With r2SCAN, we obtain for Ni4IrPt4 (I4/mmm, no. 139) a nickel 3d occupation number per atom of 8.7, an occupied Ni 3d band centre relative to E_F of -2.21 eV, an iridium 5d occupation number per atom of 7.9, an occupied Ir 5d band centre relative to E_F of -3.60 eV, a platinum 5d occupation number per atom of 9.0 and an occupied Pt 5d band centre relative to E_F of -3.73 eV.
Calculations on BaCaZn2 (Pmc21) with r2SCAN yield a barium 5p occupation number per atom of 6.0, an occupied Ba 5p band centre relative to E_F of -14.25 eV, a zinc 3d occupation number per atom of 10 and an occupied Zn 3d band centre relative to E_F of -7.37 eV.
Calculations on MgZn4Bi (F-43m, no. 216) with r2SCAN yield a zinc 3d occupation number per atom of 10, an occupied Zn 3d band centre relative to E_F of -7.93 eV, a bismuth 6s occupation number per atom of 2.0, an occupied Bi 6s band centre relative to E_F of -11.57 eV, a bismuth 6p occupation number per atom of 4.1 and an occupied Bi 6p band centre relative to E_F of -4.04 eV.
With r²SCAN+rVV10, we obtain for BaAu2SnS4 (C2221, no. 20) a barium 5p occupation number per atom of 6.0, a band center ε_5p − E_VBM of occupied Ba states of -12.99 eV, a gold 5d occupation number per atom of 9.6, a band center ε_5d − E_VBM of occupied Au states of -3.55 eV, a tin 5s occupation number per atom of 1.2 and a band center ε_5s − E_VBM of occupied Sn states of -8.86 eV.
Calculations on Zr2NiAs2 (P63/mmc) with r2SCAN yield an arsenic 4p occupation number per atom of 3.8 and an occupied As 4p band centre relative to E_F of -4.53 eV.
Calculations on Sc4FeIr3 (I4/mmm) with r2SCAN yield a scandium 3d occupation number per atom of 1.9, an occupied Sc 3d band centre relative to E_F of -2.52 eV, an iron 3d occupation number per atom of 6.8, an occupied Fe 3d band centre relative to E_F of -1.93 eV, an iridium 5d occupation number per atom of 8.1 and an occupied Ir 5d band centre relative to E_F of -2.94 eV.
With r2SCAN, we obtain for NaCaTlSn (F-43m) a tin 5p occupation number per atom of 3.4 and a band center ε_5p − E_VBM of occupied Sn states of -1.35 eV.
Calculations on ScMgSb (P4/nmm, no. 129) with r2SCAN yield a scandium 3d occupation number per atom of 2.1, an occupied Sc 3d band centre relative to E_F of -1.54 eV, an antimony 5s occupation number per atom of 1.7, an occupied Sb 5s band centre relative to E_F of -9.87 eV, an antimony 5p occupation number per atom of 4.4 and an occupied Sb 5p band centre relative to E_F of -3.09 eV.
Calculations on Sr2Ag4AuZn3 (P-4m2, no. 115) with r2SCAN yield a silver 4d occupation number per atom of 9.9, an occupied Ag 4d band centre relative to E_F of -5.12 eV, a gold 5d occupation number per atom of 9.8, an occupied Au 5d band centre relative to E_F of -4.44 eV, a zinc 3d occupation number per atom of 10 and an occupied Zn 3d band centre relative to E_F of -7.53 eV.
With r2SCAN, we obtain for half-Heusler NbIrSn a tin 5p occupation number per atom of 2.9 and a band center ε_5p − E_VBM of occupied Sn states of -2.81 eV.
Calculations on BaAuIn4 (Cmcm, no. 63) with r2SCAN yield an indium 5p occupation number per atom of 2.1 and an occupied In 5p band centre relative to E_F of -2.90 eV.
Calculations on Y5AuIn4 (P4/mmm, no. 123) with r2SCAN yield an yttrium 4d occupation number per atom of 2.1, an occupied Y 4d band centre relative to E_F of -2.13 eV, a gold 5d occupation number per atom of 9.6, an occupied Au 5d band centre relative to E_F of -5.18 eV, an indium 5s occupation number per atom of 1.2 and an occupied In 5s band centre relative to E_F of -5.83 eV.
With r2SCAN, we obtain for ScPO4 (P63mc) a scandium 3d occupation number per atom of 1.2, a band center ε_3d − E_VBM of occupied Sc states of -2.90 eV, a phosphorus 3p occupation number per atom of 1.0, a band center ε_3p − E_VBM of occupied P states of -4.71 eV, an oxygen 2p occupation number per atom of 5.0 and a band center ε_2p − E_VBM of occupied O states of -2.38 eV.
Calculations on Rb3SnF7 (Cm, no. 8) with r2SCAN yield a rubidium 4p occupation number per atom of 6.0, a band center ε_4p − E_VBM of occupied Rb states of -7.63 eV, a tin 5s occupation number per atom of 0.6, a band center ε_5s − E_VBM of occupied Sn states of -5.72 eV, a tin 5p occupation number per atom of 0.7 and a band center ε_5p − E_VBM of occupied Sn states of -3.49 eV.
Calculations on Li2UGeSe4 (P2/m, no. 10) with r2SCAN yield a uranium 6d occupation number per atom of 2.4, a uranium 5f occupation number per atom of 2.9, a band center ε_5f − E_VBM of occupied U states of -0.91 eV, a germanium 4s occupation number per atom of 1.9, a band center ε_4s − E_VBM of occupied Ge states of -6.68 eV and a germanium 4p occupation number per atom of 1.8.
Calculations on Cs2RbRuO4 (C2) with r2SCAN yield a cesium 5p occupation number per atom of 5.9, a band center ε_5p − E_VBM of occupied Cs states of -9.52 eV, a rubidium 4p occupation number per atom of 5.9, a band center ε_4p − E_VBM of occupied Rb states of -11.74 eV, a ruthenium 4d occupation number per atom of 5.7 and a band center ε_4d − E_VBM of occupied Ru states of -4.79 eV.
Calculations on Cu2AgIn (Fm-3m, no. 225) with r2SCAN yield an indium 5p occupation number per atom of 2.9 and an occupied In 5p band centre relative to E_F of -3.50 eV.
With r2SCAN, we obtain for Sr2PtGe3 (Fmmm, no. 69) a platinum 5d occupation number per atom of 9.2, an occupied Pt 5d band centre relative to E_F of -3.22 eV, a germanium 4s occupation number per atom of 1.5, an occupied Ge 4s band centre relative to E_F of -8.62 eV, a germanium 4p occupation number per atom of 3.2 and an occupied Ge 4p band centre relative to E_F of -2.74 eV.
With r2SCAN, we obtain for Dy2Pt7In16 (Cmmm, no. 65) an indium 5p occupation number per atom of 2.0 and an occupied In 5p band centre relative to E_F of -3.52 eV.
Calculations on C5H6BiCl4N (Cc, no. 9) with r²SCAN+rVV10 yield a bismuth 6p occupation number per atom of 1.5, a band center ε_6p − E_VBM of occupied Bi states of -3.08 eV, a carbon 2p occupation number per atom of 2.8, a band center ε_2p − E_VBM of occupied C states of -5.01 eV, a chlorine 3p occupation number per atom of 5.5 and a band center ε_3p − E_VBM of occupied Cl states of -1.56 eV.
Calculations on FeSbSe (P21/c, no. 14) with r2SCAN yield an iron 3d occupation number per atom of 7.1, a band center ε_3d − E_VBM of occupied Fe states of -1.27 eV, an antimony 5s occupation number per atom of 1.7, a band center ε_5s − E_VBM of occupied Sb states of -9.08 eV, an antimony 5p occupation number per atom of 3.2 and a band center ε_5p − E_VBM of occupied Sb states of -3.13 eV.
Calculations on C20H15N3O (P-1) with r²SCAN+rVV10 yield a carbon 2p occupation number per atom of 2.8, a band center ε_2p − E_VBM of occupied C states of -4.80 eV, a hydrogen 1s occupation number per atom of 0.7, a band center ε_1s − E_VBM of occupied H states of -5.84 eV, an oxygen 2p occupation number per atom of 4.6 and a band center ε_2p − E_VBM of occupied O states of -3.58 eV.
With r²SCAN+rVV10, we obtain for CaPbMnSe3 (Cmcm) a lead 6s occupation number per atom of 2.0, a band center ε_6s − E_VBM of occupied Pb states of -7.29 eV, a lead 6p occupation number per atom of 1.5, a manganese 3d occupation number per atom of 5.4, a band center ε_3d − E_VBM of occupied Mn states of -2.47 eV and a selenium 4p occupation number per atom of 5.0.
Calculations on Na3Cu3As2 (R-3m) with r2SCAN yield a copper 3d occupation number per atom of 9.8, a band center ε_3d − E_VBM of occupied Cu states of -2.71 eV, an arsenic 4s occupation number per atom of 1.7, a band center ε_4s − E_VBM of occupied As states of -10.72 eV, an arsenic 4p occupation number per atom of 4.4 and a band center ε_4p − E_VBM of occupied As states of -2.54 eV.